First-principles data

| compound | symmetry | system | measured | method | remark | result |
|---|---|---|---|---|---|---|
| YSeH | P6̄m2 | - | - | GW (G₀W₀@LDA) | - | computed band gap Eg 2.30 eV |
| wurtzite AlN | P6₃mc | pressure: 3 GPa | AlN (wurtzite, P63mc) at ambient pressure: band gap 6.2 eV (300 K, direct) | HSEsol | - | computed band gap Eg 5.47 eV |
| BaLaAlO₄ (barium lanthanum aluminum oxide) | I4mm | - | - | PBEsol | - | computed lowest direct band-gap energy E_dir 2.786 eV |
| MoS₂ (molybdenum sulfide) | - | ultrathin sheet, uniaxial strain of +0.8% in the sheet plane, transverse to the shortest primitive vector | - | PBEsol | without LO-TO splitting | highest Γ-point phonon frequency 471 cm⁻¹ |
| Ti₄C₃N | R3̄m | - | - | PBE | - | volume per atom 10.1 Å^3/atom |
| Sn₂SeTe | R3̄m | lattice fixed to that of Pb₂SeTe | - | B3LYP | - | computed lowest direct band-gap energy E_dir 0.881 eV |
| Cd-In compound CdIn₂ | Fm3̄m | - | - | SevenNet-0 (machine-learned potential) | - | volume per atom 28.4 Å^3/atom |
| WSe₃ (tungsten selenide) | P4/ncc | -2% (001) biaxial strain | - | rev-vdW-DF2 | - | computed lowest direct band-gap energy E_dir 0.303 eV |